formula; symmetry; system; functional; result
Ge3W5; I-4m2; -; r2SCAN meta-GGA; "calculated density 13.92 g/cm^3; energy relative to competing phases 277 meV atom⁻¹; cohesive energy (E_coh) 6.16 eV per atom; D(EF) 0.67 per eV per atom"
Fe2RhO3(BO3); Pm; -; r2SCAN+U; cell volume per atom 10.5 Å3/atom
TaNbC; P21/m; neutral C vacancy; r2SCAN meta-GGA; net moment change per monovacancy (ΔM_vac) 0.00 Bohr magnetons
ThIr2; Fd-3m; -; r2SCAN, from the Fermi surface; ⟨ωp⟩ 4.13 eV
B4Ir3Mg; Cmcm; -; r2SCAN meta-GGA; bulk modulus K 263 GPa
Ge8Ir8K3NaZn4; P4mm; -; r2SCAN+rVV10; cell volume per atom 19.2 Å3/atom
C2O7S (001); C2; -; r2SCAN+rVV10; surface energy 0.09 J m⁻²
O4Tl2W (010); Fddd; -; r2SCAN+rVV10; surface energy 0.18 J m⁻²
Ag2MgSn3Se2S6; R-3m; -; r2SCAN meta-GGA; bulk modulus K 62 GPa
Al2CuLiTe4; I-4; -; r2SCAN+rVV10; magnetization M 0.00 μB per atom
C3Sc4; I-43d; -; HSE06 hybrid DFT; "computed direct gap Eg^dir 1.03 eV; calculated density 3.85 g/cm^3; energy relative to competing phases -39 meV atom⁻¹"
RbZn2VMoO8; P21/c; -; HSE06 hybrid DFT; computed direct gap Eg^dir 4.38 eV